Simulation summary

WC (P-6m2), solute Os atoms, element-rich limits at μi = μi(pure element) or where a vacancy formation energy reaches zero, other compounds neglected by optB86b-vdW on r²SCAN geometries (remark: the same calculation in r2SCAN missed its lab check; this route is in doubt) → equilibrium activation energy for diffusion by the C vacancy mechanism, relative to its most stable site (W-rich limit) 11.40 eV, equilibrium Ea for C-vacancy-assisted diffusion from the ground-state site, C-rich 12.87 eV